compound	symmetry	functional	remark	result
C$_6$H$_8$O$_4$	P$\bar{1}$	r2SCAN+D3(BJ)	doubtful	conduction-band effective mass 3.73 m_e
Ni$_2$Ga$_2$S$_5$	P6$_3$/mmc	PBEsol+DMFT	-	largest screened d-shell local moment in the paramagnetic phase 0.332 μB; maximum equal-time d-shell moment 1.126 μB; quasiparticle mass enhancement 1/Z 1.600